Calculated properties

| Compound | Space group | Theory | Remark | Result |
|---|---|---|---|---|
| CsMgSb | P4/nmm, tetragonal | r2SCAN | - | volume 37 Å³/atom |
| Sm2CoHfO6 | P21/c, monoclinic | r²SCAN+U+rVV10 | 4f moments left out | net magnetic moment 0.0 μB/atom |